| Compound | Symmetry | Theory | Result |
|---|---|---|---|
| MgAg6Al6 | P6/mmm | r²SCAN | bulk modulus B0 88 GPa |
| ScTiCu4Al2 | P4/mmm | r²SCAN | mean Bader atomic volume of scandium 10.3 Å3; mean Bader atomic volume of titanium 10.2 Å3; mean Bader atomic volume of copper 17.6 Å3; mean Bader atomic volume of aluminum 10.4 Å3 |
| PtVS2 | P63/mmc | r²SCAN | ε2^inter(3 eV) 11; ε2^inter(5 eV) 13 |
| Mg8B5N10I | Imma | r²SCAN | electron density-of-states effective mass 0.41 mₑ; effective density of states for electrons at T = 300 K 6.5e+18 cm⁻³; energy separation between the two lowest conduction bands 1.48 eV; effective mass of holes 2.9 mₑ; density of states effective mass of holes 5.9 mₑ; hole effective density of states (Nv) at 300 K 3.6e+20 cm⁻³ |
| Tl2CrBr4 | I4/mmm | r2SCAN+U+rVV10 | V/N 31.4 Å3/atom |
| C18H16BrNO4 | P21 | r2SCAN+rVV10 | electron effective mass along [010] 4.7 mₑ; me* at 13° from the (100) plane normal 30 mₑ |
| Cr23C6 | Fm-3m | r²SCAN | d(log moment)/d(log volume) 6.23; K 71.6 GPa |
| AgSbSe2 | C2/c | r2SCAN shifted to the HSE06 gap | computed blueshift of the absorption onset from the bandgap 0.11 eV; photon energy at which the direct absorption coefficient reaches 10 μm⁻¹ 1.31 eV; absorption coefficient at 589 nm from direct transitions 30 per μm; photovoltaic efficiency limit of a 0.5 μm film from direct optical transitions 9.8 % |
| Sc5Pd6Cu | Immm | r²SCAN | Sc 3d orbital occupancy per atom 1.7; DOS-weighted average of E − EF over occupied Sc 3d states -2.61 eV; Pd 4d orbital occupancy per atom 9.3; DOS-weighted average of E − EF over occupied Pd 4d states -3.69 eV; Cu 3d orbital occupancy per atom 9.8; DOS-weighted average of E − EF over occupied Cu 3d states -2.47 eV |
| Y3AgSiS7 | P63 | r2SCAN shifted to the HSE06 gap | ordinary-ray index of refraction at a wavelength of 589 nm 2.74; index of refraction for c-polarized light (589 nm) 2.69 |
| Sc2Co2Ge2C | C2/m | r²SCAN | Ge 4p orbital occupancy per atom 3.1; DOS-weighted average of E − EF over occupied Ge 4p states -3.63 eV; C 2p orbital occupancy per atom 3.3; DOS-weighted average of E − EF over occupied C 2p states -4.53 eV |
| NaSr2LaTi4O12 | P-42m | r²SCAN | La 5d orbital occupancy per atom 1.1; occupied La 5d band center relative to the valence band maximum -3.00 eV; La 4f orbital occupancy per atom 0.2; occupied La 4f band center relative to the valence band maximum -1.91 eV; Ti 3d orbital occupancy per atom 2.0; occupied Ti 3d band center relative to the valence band maximum -3.40 eV |